Simulation summary

DFT-HSE06 predicts that the (Si_Al + Ge_Al) complex in aluminum nitride (charge +1, spin 1/2, about Cs symmetry, nucleus: N with 3 Al at 1.90 to 1.91 Å and 1 Ge at 1.93 Å, 1.93 Å from the atom with the most spin, mean of 2 alike) (remark: this charge is never the stable one) has a principal ¹⁴N hyperfine value (smallest in size) of 25.6 MHz, a principal ¹⁴N hyperfine value (middle in size) of 25.7 MHz, a principal ¹⁴N hyperfine value (largest in size) of 33.6 MHz and a core-polarization part of the isotropic ¹⁴N hyperfine coupling of -1.95 MHz.